First-principles data

PBEsol predicts that NbFeSb half-Heusler ((001)-plane biaxial strain: -2%) has an E_strain of 17.59 meV/atom and an avg. in-plane stress (+ = tension) of -8.260 GPa.